Computed values

## orthorhombic CsAu3Si2 (#59)
r2SCAN results
average energy of a set of vacancies: 1.04 eV